Simulation summary

an O vacancy with added S near the interface of HfO2/SiO2 on Si0.75Ge0.25(001) strained to Si, 0.1 Å into the amorphous SiO2 from interface 1, the upper (001) face of Si0.75Ge0.25 against SiO2
functional: HISS
remark: one site in one model; not checked against measurements
binding energy of S relative to a free S atom (positive if bound), charge state 0 before and after binding: 3.69 eV
S binding energy Eb (free-atom reference, EF at the Si0.75Ge0.25 VBM, positive = bound): 3.69 eV
energy cost of removing the bound S as a free atom with EF at mid-gap of Si0.75Ge0.25: 3.69 eV
BE w.r.t. free S atom (positive = bound, EF at Si0.75Ge0.25 CB edge): 3.69 eV

InAs(001)-β2(2×4), clean, neutral Sb atom on As's site, periodic surface cell, 2.96 nm²
functional: HSE06-D3(BJ)//r²SCAN+rVV10
remark: r2SCAN+rVV10 missed its lab check
E_seg(L7→L1), negative for favourable segregation: -0.32 eV
segregation energy from the seventh atomic layer to the third atomic layer (a fourfold site) (negative if favourable): -0.28 eV
segregation energy from the seventh atomic layer to the third atomic layer (a threefold site next to one anion) (negative if favourable): -0.41 eV
energy of segregation from the seventh to the fifth atomic layer, negative when favourable: -0.13 eV

anatase TiO2 in I41/amd, Ni on Ti's site, net spin 2 μB at charge +2 and 1 μB at charge +1
functional: DD-r²SCAN
remark: the same atoms are lower as another defect; such values missed their lab check
Eem for electron capture at q = +2 (vertical, if radiative): 1.95 eV

the reaction SiHCl3* → SiHCl2* + Cl* on Si-terminated CoSi2(111) precovered with 9.0 Cl per nm², 1.12 nm² cell
functional: harmonic transition-state theory on rev-vdW-DF2
remark: this method missed its lab check on clean surfaces' barriers; the barrier may be too high, as the path starts above the reactants' lowest state; the saddle has no imaginary mode on a rigid slab; may include a further rebuilding of the surface; the saddle is mainly another motion than the bond's breaking
log10 of the probability of reaction per impinging gas molecule at 300 °C, provided the layer does not block it: -33.0

gaseous AlMe2(NC4H8), name: dimethyl(pyrrolidino)aluminium
functional: ωB97M-V//ωB97X-D3(BJ)
change in cation energy upon geometry optimization from the neutral structure: -0.60 eV

cubic ceria, interstitial palladium atom (Pd_i)
functional: DD-RSH-CAM
remark: a lower state may be missing; less sure for a partly filled d or f shell; r2SCAN misplaces the host's 4f levels; this method missed its lab check
(0/-) acceptor level above the valence band: 3.55 eV
(0/-) acceptor level below the conduction band: 1.58 eV

a-Al2O3/a-In3GaZn2O8 stack, O atom (bonded to 1 H at 0.99 Å and 2 Al at 1.79 to 1.86 Å; bonded to the added H; 0.4 Å into the amorphous In3GaZn2O8 from the interface) at C on O's site with added H (charge +7; 0.6 Å into the amorphous In3GaZn2O8 from the interface) in a stack
functional: HSE06
remark: one small model of the interface; includes a wider rearrangement of the stack; an unsure alignment; atoms move off their sites
q_O (IAO, ground state): -0.79 e

single interstitial Ti atom in a-LaAlO3, charge state +4, EF at midgap, averaged over the lowest-energy site of each cell
functional: r²SCAN+rVV10 on r²SCAN geometries
remark: not checked against measurements; a learned potential made the glass
solution energy relative to bulk Ti: -3.73 eV
E_sol (ref. free Ti atom): -8.61 eV

alpha-quartz SiO2 in P3221, C on O's site next to interstitial K, charge +1, spin 1, about C1 symmetry, nucleus: C with 2 Si at 1.82 Å and 1 K at 2.75 Å, part of the defect and with the most spin
functional: PBEsol on HSE06 geometries
isotropic ¹³C hyperfine coupling constant: 83.2 MHz
dipolar ¹³C hyperfine coupling constant T (A∥ = a_iso + 2T): -35.2 MHz
Voronoi spin population of the atom: 1.616 electrons

the gas-phase protolysis Ru(NH2)Cl3 + NH3 → Ru(NH2)2Cl2 + HCl
functional: ωB97X-D3(BJ)
change in entropy from reactants to products at 298 K and 1 bar: -14.1 J/(mol K)
zero-point vibrational energy contribution to the heat of reaction: -4.9 kJ mol⁻¹

Si42C10O64 model of amorphous silicon oxycarbide containing 9 at.% carbon and no hydrogen, reaction Si-C + HBr → Si-Br + H-C of one molecule with one Si-C bond, at one 1.88 Å bond picked for a low transition state, with the attacked Si bonded to 2 O and 2 C, and the leaving C to 4 Si at angles of 87°, 109° and 139° to the bond, before the molecule comes
functional: r²SCAN+rVV10
remark: the glass is a bond-switching model
net Bader charge of the silicon atom under attack: 3.02 e
Bader effective charge of the departing C atom: -2.75 e

Bi3SbTe6 in R-3m, substitutional selenium impurity at the tellurium site (Se_Te), chemically ordered alloy, 3a site, 6 Bi neighbors, mean bond length 3.26 Å
functional: r²SCAN+rVV10
Q_Bader(Se), q = 0: -0.86 e

amorphous InGaZnO4 of low density (5.53 g/cm³), mean spectrum of 8 random O atoms, defect-free, quenched sample 7, 1 eV broadening, energy scale calibrated to ZnO's measured peak
functional: LAK with a full core hole on r²SCAN geometries
remark: such values missed their lab check; a learned potential made the glass
X-ray absorption onset E_onset at the O K edge (0.25 Mb criterion): 531.72 eV
centre of gravity of the oxygen K-edge X-ray absorption spectrum over 528–548 eV: 538.42 eV
photon energy at the only peak of the oxygen K-edge X-ray absorption spectrum: 534.2 eV

amorphous Al2O3 surface with 7.2 OH groups per nm², band of the bend of OH bonded to two Al (the 4th highest in wavenumber of 4 such; one mode per cell) at the reacting site after the step O-H* + HfCl4 → O-HfCl3* + HCl, supercell cross-section 1.1 nm²
functional: rev-vdW-DF2
remark: not checked against measurements; one small patch, and a learned potential made the glass; other bonds also changed, which the equation doesn't show; the product may have lower forms
absolute IR intensity A per cell (E-field perpendicular to the surface): 26 km/mol

parallel bilayer of CdI2-type ZnCl2 on GaS sliding from AbbA BcA to AbbA CaB stacking, stacking listed bottom to top, anions in uppercase, layers strained to a common in-plane lattice constant
functional: LDA
remark: not checked against measurements
peak interlayer shear stress (out of AbbA BcA stacking): 242 MPa

Nb in Im-3m, Ti migration by the vacancy mechanism, path: the lowest for long-range travel, on Nb's site, paired with a vacancy of Nb
functional: PBEsol
remark: an unconfirmed saddle
migration energy barrier: 0.49 eV

wurtzite ZnO in P63mc, Ag on Zn's site next to a vacancy of O, charge 0, spin 1/2, about Cs symmetry, nucleus: O with 4 Zn at 1.95 to 1.99 Å, 3.49 Å from the atom with the most spin, mean of 2 alike
functional: HSE06
remark: this charge is never the stable one
net p-electron spin within the atom's projector augmented-wave sphere: 0.025 electrons

Sn_Ga defect near the interface between amorphous HfO2 and the amorphous InGa3Zn2O8 beneath it, 0.4 Å into the amorphous InGa3Zn2O8 from interface 2, at a site bonded to 4 O, Fermi level at the VBM of amorphous InGa3Zn2O8, against grey Sn and α-Ga
functional: HISS
remark: one site in one model; not converged with the cell's size; a hybrid's energy for a metal is a doubtful reference; not checked against measurements
defect formation energy in charge state -1: 6.47 eV

the reaction HCOOH* → HCOO* + H* on Rh(100)
functional: optB88-vdW//rev-vdW-DF2
remark: not checked against measurements
surface reaction energy ΔE, each adsorbate in its own cell: -0.69 eV

amorphous Ga-Zn mixed oxide with a molar Ga-to-Zn ratio of 1:1, Ga atom (bonded to 4 O at 1.85 to 1.87 Å), quenched sample no. 5, free of defects
functional: LAK on r²SCAN geometries
remark: such values missed their lab check; a learned potential made the glass
⁷¹Ga C_Q: 7.1 MHz

reaction TiO(CH3CH(CH3)O)2* ⟶ TiO(CH3CH(CH3)O)* + CH3CH(CH3)O* on a TiN(100) slab terminated by N and Ti
functional: harmonic transition-state theory on r²SCAN+rVV10//rev-vdW-DF2
remark: the same calculation in rev-vdW-DF2 missed its lab check on barriers
log10 k_fwd (s⁻¹) at 200 °C: -8.4
log10 k_fwd (s⁻¹) at 300 °C: -4.7
log10 k_fwd (s⁻¹) at 400 °C: -2.2
log10 of the backward rate constant in site⁻¹ s⁻¹ at 300 °C and unit coverages: 5.3

amorphous In-Zn oxide (In:Zn = 2:1), O atom (neighbours In at 2.05 Å (which has 5 O), In at 2.13 Å (4 O), In at 2.19 Å (5 O); 3.24 Å from the defect) at an O vacancy (charge 0; the missing O was bonded to 3 In and 1 Zn; nearest metals In at 2.0 Å, In at 2.1 Å, In at 2.5 Å, Zn at 2.8 Å and In at 3.0 Å)
functional: r²SCAN with a full core hole
remark: such values missed their lab check; a learned potential made the glass; it may ionize in a larger cell
O K-edge XAS onset shift vs. the same atom in the defect-free structure: -0.93 eV
change in oxygen K-edge X-ray absorption centroid energy from that of the same atom without the defect: 0.11 eV

GaSb (gallium antimonide) in F-43m, under (111)[1-10] shear, all other stress components relaxed
functional: RPBE
remark: not checked against measurements
engineering shear strain γ at the ideal shear strength: 28 %

amorphous Ga-Zn oxide (Ga:Zn = 1:5), Zn atom (neighbours O at 1.75 and 1.76 Å; nearest metal Zn at 2.78 Å; 2.42 Å from the defect) at an O vacancy (charge +2; the missing O was bonded to 4 Zn; nearest metals Zn at 2.3 Å, Zn at 2.4 Å, Zn at 2.6 Å, Zn at 3.3 Å and Zn at 3.4 Å)
functional: HSE06 ΔSCF on r²SCAN geometries
remark: not checked against measurements; a learned potential made the glass; without the cell's charged background, about 0.2 eV higher per unit of positive charge
Zn 2p binding energy relative to the average for zinc in the defect-free film: 2.12 eV

amorphous In-Zn mixed oxide with a molar In-to-Zn ratio of 1:2, O atom (bonded to 1 In and 4 Zn; to 1 In and 3 Zn without the defect; 3.31 Å from the defect) at an O vacancy (charge 0; the missing O was bonded to 5 Zn; nearest metals Zn at 1.7 Å, Zn at 1.8 Å, Zn at 2.0 Å, Zn at 2.1 Å and Zn at 2.5 Å)
functional: HSE06 on r²SCAN geometries
remark: such values missed their lab check; a learned potential made the glass; it may ionize in a larger cell
C_Q (e²qQ/h) of ¹⁷O: 1.59 MHz

CoCp(CO)2 adsorbed on Ge(100)-(2×1), with one OH and one H on each dimer, and every OH on the same side of the row, coverage 0.78 per nm², reacted: CoC7H6O3 (with OH from the surface, on Ge)
functional: rev-vdW-DF2//r²SCAN+rVV10
remark: not checked against measurements; other products may be lower
reaction energy for chemisorption from the gas, with reaction at the surface (negative = exothermic): -0.86 eV

ordered In0.125Al0.875N in Cm, substitutional vanadium impurity at the indium site, ordered alloy
functional: r²SCAN with HSE06 band edges
remark: this method missed its lab check on levels
ZPL for capture of a valence-band hole (initial charge state 0): 2.60 eV
relaxation energy for hole capture in charge state 0: 0.77 eV
mean phonon energy ħω for hole capture at q = 0: 85 meV
lower limit on the Huang–Rhys factor for hole capture by a center of charge 0: 9.0
ΔEb (classical, nonradiative hole capture, q = 0): 1.10 eV
spectral width of the emission at T = 300 K (h⁺ capture, initial q = 0): 0.62 eV

[Cu(NH3)4(H2O)]³⁺/[Cu(NH3)4(H2O)]²⁺ redox couple in water
functional: ωB97M-V/SMD//B3LYP-D4 with 12 explicit outer waters
remark: the method's mean absolute error on like measurements is 0.19 V
standard redox potential (vs. SHE): 2.11 V

ScAl2 in Fd-3m, free-standing (111) slab, 1.53 nm thick,, atomic layers: 13, termination: Al on Sc (both surfaces), as-cut outer layer spacing: 1.64 Å
functional: PBEsol on rescaled r²SCAN geometries
remark: not checked against measurements
energy per atom relative to the bulk crystal at 0 K (excess atoms referenced to Al metal): 0.156 eV atom⁻¹
0 K surface excess energy per nominal area with a metallic Al reservoir for off-stoichiometric atoms: 1.07 J m-2

Si(111) with adsorbed H covering the rest of the surface, band of the antisymmetric Si-H stretch of SiH2 bonded to two Si (one mode per cell) at the reacting site after the step Si2H6(g) → Si2H5* + H* (at two neighbouring top atoms (bare Si and bare Si)), supercell cross-section 1.2 nm²
functional: rev-vdW-DF2
remark: the product may have lower forms
ν̃_harm: 2114 cm⁻¹

m-zirconia, substitutional niobium impurity at the zirconium site (Nb_Zr), charge 0, spin 1/2, about C1 symmetry, nucleus: O with 2 Zr at 2.07 to 2.08 Å and 1 Nb at 2.08 Å, 2.08 Å from the atom with the most spin
functional: PBEsol on HSE06 geometries
remark: the sign means little, as η is near 1
¹⁷O CQ: 0.84 MHz

amorphous multicomponent oxide with In, Ga and Zn cations in a mole ratio of 2:1:1, O atom (neighbours Ga at 1.92 Å (which has 5 O), In at 2.06 Å (4 O), Zn at 2.07 Å (4 O), Zn at 2.08 Å (4 O); 3.68 Å from the defect) at an O vacancy holding one H (charge 0; as H on metal; the missing O was bonded to 3 In and 1 Zn; nearest metals In at 2.0 Å, In at 2.1 Å, In at 2.4 Å, Zn at 2.5 Å and Zn at 3.5 Å)
functional: HSE06 on r²SCAN geometries
remark: a learned potential made the glass; it may ionize in a larger cell; this form is never the stable one in HSE06
spin-up minus spin-down s-electron count in the atomic PAW sphere: 0.006 electrons
α minus β p-electron population in the atom's PAW sphere: 0.049 electrons